formula & space group & system & theory & result \\
\hline
Pd$_3$VHfTe$_{10}$ & P1, triclinic & - & mTASK & density of states within about 0.4 eV of the Fermi level 0.379 states/eV per atom; spin polarisation near the Fermi level 8.67 %; largest spin moment on one atom 2.100 μB \\
AlScY$_2$O$_6$ & C2/m, monoclinic & point defect P$_{O}$ (3-fold site), 1 in 36 & HSE06 & lattice constant a 9.437 Å; lattice constant b 5.404 Å; lattice constant c 5.396 Å; mean distance from the doped site to its 3 nearest neighbours 2.431 Å; change in volume per atom 2.903 % \\
InAuNi$_2$ & P6mm, hexagonal & - & PET-OMat-S (machine-learned potential) & lowest optical phonon at the zone centre (negative if imaginary) 31.46 cm⁻¹ \\
Al$_2$Ag$_3$NaB$_2$S$_8$ & C2, monoclinic & - & MACE-MPA-0 (machine-learned potential) & shear modulus (Hill average) 22.14 GPa; Young's modulus (Hill average) 59.84 GPa; highest zone-centre vibration of the computed cell 576.3 cm⁻¹; Poisson's ratio (Hill average) 0.351; longitudinal speed of sound in a polycrystal 5.141 km/s; transverse speed of sound in a polycrystal 2.462 km/s \\